First-principles data

When the gas-phase dissociation AlH2(NEt2) → AlH(NEt2) + H is calculated with B2GP-PLYP-D3(BJ)//ωB97X-D3(BJ) (remark: not checked against measurements), the bond dissociation energy at 0 K is 3.57 eV.

When Eu-substituted polar orthorhombic Hf0.5Zr0.5O2 with Eu on 18.8% of cation sites and 4.69% of the O sites vacant to compensate it (no applied stress, one SQS realization with cell contents Hf13Zr13Eu6O61) is calculated with HSE06 (remark: not checked against measurements; the polar phase is strongly distorted; a more distorted form of the stress-free polar phase is lower), the Hill bulk modulus is 191 GPa and the Hill shear modulus is 82 GPa.

When the gas-phase reaction SiF3(NHEt) → SiF3(NH2) + C2H4 is calculated with ωB97M-V//PBE0-D3(BJ) (remark: not checked against measurements), the activation enthalpy at 298 K (one step) is 309.3 kJ/mol, the Gibbs energy of activation at 298 K and 1 bar (one step) is 310 kJ/mol, the Gibbs energy of activation at 500 K and 1 bar (one step) is 310 kJ/mol and the Gibbs energy of activation at 700 K and 1 bar (one step) is 310 kJ/mol.

We ran HSE06 on r2SCAN geometries on an O atom (bonded to 1 In, 1 Ga and 1 Zn at 1.80 to 2.06 Å) in low-density amorphous InGaZnO4 (5.24 g/cm³) (non-defective cell, melt-quench realization 4) (remark: such values missed their lab check; a learned potential made the glass) and found that its quadrupole coupling C_Q of ¹⁷O is 5.25 MHz.

We ran LAK + Landauer transport on Cl at the Σ5 (210)[001] symmetric tilt grain boundary in fcc Rh (substituting for Rh, 3.1 solute atoms per nm²) (remark: the same calculation in r2SCAN missed its lab check on pure metals' clean boundaries) and found that its specific resistance added to the clean boundary's is 0.192 fΩ m², its specific resistance is 0.494 fΩ m², its mean electron reflection probability is 53.9 % and its Landauer conductance per area is 1.092 ×10¹⁵ S/m².

We ran r2SCAN+rVV10 on a full inhibitor layer of hexafluoroacetylacetone (enol) (bound by Hhfac + NH2* → C5HO2F6* + NH3) on amorphous Si3N4 with 4.3 NH2 and 4.3 NH per 100 Å² of surface (surface cell area 1.16 nm², 1.7 molecules nm⁻²) (remark: one patch of a glass that a learned potential made; the slab has a lower form) and found that its mean length of the O-Si bonds to the surface is 1.70 Å, its mean Bader charge of a molecule's largest adsorbed fragment is -0.93 e and its change in the cell's dipole moment from the uninhibited surface (positive if its positive end points outward) is -0.51 e Å.

We ran r2SCAN+rVV10 on the reaction SiMe3(NMe2) → SiMe3* + NMe2* (SiMe3(NMe2) = (dimethylamino)trimethylsilane) on molybdenum (110) surface with an ordered (2×1) oxygen adlayer in three-fold hollows at half-monolayer coverage (cell footprint 1.12 nm²) (remark: not checked against measurements) and found that its reaction energy (from the separated reactants to the adsorbed products) is -1.70 eV.

We ran r2SCAN+rVV10//rev-vdW-DF2 on the Al(CH2CHCH2)(N(CH3)2)2 surface species on (110)-oriented, Al/Rh-terminated RhAl (remark: the same calculation in rev-vdW-DF2 missed its lab check on binding energies) and found that its harmonic free energy of adsorption at 10 Pa (200 °C) is -1.75 eV, its harmonic free energy of adsorption at 10 Pa (300 °C) is -1.39 eV and its harmonic free energy of adsorption at 10 Pa (400 °C) is -1.04 eV.

We ran RPBE on complex of one Al atom on an Cu site and one Cu vacancy in Cu3Al (space group Pmmn) (with b the longer of the a and b axes) (remark: not checked against measurements) and found that its binding energy (positive if they attract) (Cu vacancy and Al on Cu's site) is 0.03 eV.

When a Cl atom (bonded to Si of the surface) of reacted Si(nPr)Cl3 (split into C3H7Cl2Si (on O) and Cl (on Si)) on dehydrated amorphous SiO2 surface exposing strained silicon atoms and bearing 1.4 free OH groups per square nanometer (at a coverage of 0.69/nm²) is calculated with PBEsol ΔSCF on r2SCAN+rVV10 geometries (remark: its lab check passed, but had no case like this; one small patch, and a learned potential made the glass; the surface is metastable, as it has a lower form; other products may be lower), the core-level Cl 2p3/2 binding energy (from the vacuum level of the adsorbate-free surface, calibrated to one measured line) is 206.02 eV.

We ran HISS on a V_N center in disilicon dinitride oxide (space group Cmc2_1) (spin state with total moment 0 μB for defect charge -1 and 1 μB for defect charge -2) (remark: such barriers missed their lab check, and real ones can be far lower) and found that its classical capture barrier from the configuration-coordinate curves (electron capture at charge -1) is 0.03 eV and its Marcus capture barrier (electron capture at charge -1) is 0.03 eV.

When gaseous SiF3(OMe)⁻ (doublet, anion of: trifluoro(methoxy)silane) is calculated with ωB97X-D3(BJ) (remark: the ion is at best metastable), the largest F-Si-O angle is 165 degrees.

When H2 adsorbed on Si-terminated CoSi2(111) precovered with 2.0 Co(Cp) per nm² (1.49 nm² of surface per periodic cell) is calculated with optB88-vdW//rev-vdW-DF2 (remark: the same calculation in rev-vdW-DF2 missed its lab check on clean surfaces), the adsorption energy (negative if bound) is -0.12 eV.

When N on O's site in amorphous Ga-Zn oxide (Ga:Zn = 1:1) (at an O site originally bonded to Ga at 1.83 Å, Ga at 1.88 Å, Zn at 1.99 Å) is calculated with HISS (remark: a learned potential made the glass; not checked against measurements, and a related check on crystals missed; one site in one model), the reaction energy of filling the O vacancy (negative if favourable) (from ½N2, charge 0 when empty and -1 when filled, Fermi level at the conduction band minimum) is -1.62 eV and the reaction energy of filling the O vacancy (negative if favourable) (from ½N2, charge +2 when empty and -1 when filled, Fermi level at the conduction band minimum) is -3.58 eV.

When the etch step (*Si)Si(OH)3 + H2O(g) + NH3(g) → *SiH + NH3(g) + Si(OH)4(g) (H2O breaking the last Si-Si back bond, with NH3 as the proton's relay; once the site has reacted with 2 H2O) on Si(111):H (1 H per top Si) (computational cell spanning 1.15 nm² in the surface plane) is calculated with r2SCAN+rVV10 (remark: its k-points omit Γ, so the gap may be too wide; may include the relief of strain in an etched pit), the highest occupied level of the slab (after the step, with any gaseous product gone, relative to vacuum) is -5.07 eV and the lowest unoccupied level of the slab (after the step, with any gaseous product gone, relative to vacuum) is -3.58 eV.

We ran PBE0-D3(BJ)//ωB97X-D3(BJ) on the electron-induced breakup of a free V(CF3)Cl3 molecule into structurally rearranged V(CF3)Cl2⁺, a neutral chlorine atom and 2 outgoing electrons (remark: not checked against measurements) and found that its thermochemical threshold energy at 0 K is 11.32 eV.

When an As_i center in baddeleyite-type hafnia is calculated with r2SCAN with HSE06 band edges (remark: a lower state may be missing; such peaks were too low in GaN), the emission peak if radiative (hole capture at charge -3) is 2.98 eV.

When a Fe_i center in rhombohedral aluminium fluoride is calculated with DD-RSH-CAM (remark: the guest may have taken a host atom's site; this charge state isn't settled), the distance from the Fe atom to its nearest neighbour, F (charge +4) is 1.83 Å, the distance from the Fe atom to its nearest neighbour, F (charge +3) is 1.84 Å and the distance from the Fe atom to its nearest neighbour, F (charge -1) is 1.98 Å.

When Mn migration by the vacancy mechanism in Ta2N (space group P-31m) (on Ta's site, paired with a vacancy of Ta) is calculated with RPBE on r2SCAN geometries (remark: not checked against measurements), the solute-vacancy binding energy (positive if they attract) is 0.20 eV.

When an O atom (bonded to C, and to Ru of the surface; accepting an H bond from O) of intact adsorbed hexafluoroacetylacetone (enol) on pristine ruthenium (0001) substrate (at a coverage of 0.99/nm²) is calculated with PBEsol ΔSCF on r2SCAN+rVV10 geometries (remark: not checked against measurements), the core-level O 1s binding-energy shift (relative to O bonded to C in gaseous Hhfac, after adding the adsorbate-free surface's work function) is -3.09 eV.

We ran RPBE on W on the Sc sublattice at the Σ5 (310)[001] symmetric tilt GB of Cu3Au-type Al3Sc (one solute per 1.06 nm² of boundary area) (remark: not checked against measurements) and found that its Rice-Wang change in the work of separation per solute atom (negative if embrittling) (solute at its most stable site on either fracture surface) is 0.09 eV.

We ran r2SCAN+rVV10 on HBr on bare beta-Mo2N(001) (coverage 0.69 per nm², reacted: split into Br (on Mo) and H (on Mo), 1 Br-H bond opened) (remark: this method missed its lab check; the surface is metastable, as it has a lower form; other products may be lower) and found that its reactive adsorption energy from the gas (negative if exothermic) is -3.00 eV.

When the reaction Si-N + H2O → Si-OH + H-N of one molecule with one Si-N bond in hydrogenated amorphous silicon carbonitride (SiCN:H) with 39% H (modelled as Si36N22C28H54) (at one 1.79 Å bond picked for a low product, with the attacked Si bonded to 4 N, and the leaving N to 3 Si at angles of 112° and 127° to the bond, with the molecule beside it, before it reacts) is calculated with r2SCAN+rVV10 (remark: the glass is a bond-switching model), the distance from the attacked Si to the leaving N is 1.80 Å, the distance from the attacked Si to the molecule's O is 1.98 Å, the distance from the molecule's O to the transferred H is 1.05 Å and the distance from the leaving N to the transferred H is 2.56 Å.

We ran PBEsol on the coincidence interface of Cu(111) with C-terminated 3C-SiC(-1-1-1) (matched at 13:9 surface cells, rotated by 13.9°, SiC strained by -1.4% and -1.4%) (remark: not checked against measurements; an idealized interface) and found that its work of cleaving inside the Cu, leaving its interfacial layer attached is 3.52 J/m².